Computed values

Crystal, Symmetry, System, Functional, Remark, Result
laitakarite (Bi4Se3), R-3m, -, B3PW91, doubtful, computed widest gap near the Fermi level 0.481 eV; computed gap between filled and empty levels 0.481 eV
SrCrNiP2, I-4m2, -, PBEsol+DMFT, -, largest lasting moment of a d shell in the paramagnet 0.688 μB; largest instantaneous moment of a d shell 2.082 μB; mass enhancement of the quasiparticles 1.512
KRhTe2, P-3m1, "Rh-site Co (Co_Rh), 1/9 substitution", r2SCAN+rVV10, doubtful: it includes the strain energy of another functional's geometry, substitution energy 0.98 eV
CuZnBi, Cmcm, "free-standing 2D crystal, 2L", rVV10, -, density of states within about 0.2 eV of the Fermi level 0.283 states/eV per atom
Rh5Co, P-3m1, "(10-10) surface, 6.9 Å film", HSE06, -, density of states within about 0.2 eV of the Fermi level 0.533 states/eV per atom; spin polarisation near the Fermi level -41.12 %; largest spin moment on one atom 2.370 μB
Al2SiSe, I-42d, -, PBEsol, -, hole mass (harmonic mean over directions) 0.556 m_e; shear modulus (Hill average) 31.13 GPa; Young's modulus (Hill average) 80.25 GPa; elastic constant C11 89.63 GPa; elastic constant C12 51.66 GPa; elastic constant C13 48.03 GPa
wolframite-type GaTaO4, P2/c, "(001) surface, 12.4 Å film", optB86b-vdW, -, ionization potential 7.06 eV
ReB2-type RuB2(11-20), -, slab thickness = 8.7 Å, r²SCAN, -, density of states within about 0.2 eV of the Fermi level 0.287 states/eV per atom